Simulation summary

We ran DFT-HSE06 on monoclinic NbGaCa4O8 (#14) and found that its theoretical min. direct gap is 4.97 eV and its theoretical Eg (with SOC) is 4.97 eV.

When monoclinic C6H24Br2N4O2 (#14) is calculated with DFT-HSE06, the theoretical min. direct gap is 6.17 eV and the theoretical Eg (with SOC) is 6.01 eV.